r²SCAN ΔSCF on HSE06 geometries run on SiO2/Si(001) stack compressed biaxially by 1.5%, Si atom (bonded to 1 O at 1.64 Å and 3 Si at 2.30 to 2.33 Å; 2.4 Å into the Si from the interface) in a stack (remark: atoms' shifts narrowly missed their lab check; one small model of the interface; the frozen core made Si's shifts 12% too large in test molecules) finished: core-level shift (CLS) of Si 2p from its mean binding energy at interior sites of the silicon layer = 0.55 eV